First-principles data

Within SevenNet-l3i5 (machine-learned potential), Sc3Ni2Cd (P4/mmm) (remark: without LO-TO splitting) is found to have a highest optical phonon frequency at Γ of 249 cm⁻¹. Within r2SCAN, Pt<sub>5</sub>Ag<sub>4</sub> (I4/mmm) is found to have a density of electronic states g(E) within roughly 0.4 eV on either side of the Fermi level of 0.666 states/eV per atom and a frequency of the highest optical mode at Γ in the computed cell of 179.4 cm⁻¹. Sb<sub>2</sub>Al<sub>2</sub>N<sub>3</sub>P (P3m1) was studied in r2SCAN+SOC, where its E<sub>form</sub> equals -0.35 eV per atom. LaAgMgCd<sub>4</sub> (P4/mmm) was studied in PET-OMAD-S (machine-learned potential), where its bulk modulus B equals 52 GPa. ordered Mg<sub>0.75</sub>Cd<sub>0.25</sub>O (Pmmm) was studied in MACE-MPA-0 (machine-learned potential), where its E<sub>form</sub> equals -2.34 eV per atom. Within PBEsol, BaZnGaSi<sub>2</sub> (I-4m2) is found to have a bulk modulus B of 66 GPa. Within HSE12s, monoclinic BaBiO<sub>3</sub> (C2/m) (+2% biaxial (001) strain at constant perpendicular cell length) is found to have a calculated minimum direct band gap of 2.183 eV, a strain energy of 11.02 meV atom⁻¹ and a half-trace of the in-plane stress tensor (compression negative) of 5.181 GPa. ordered W<sub>0.375</sub>Mo<sub>0.625</sub> (P-4m2) was studied in r2SCAN, where its average volume per atom equals 15.7 Å^3/atom.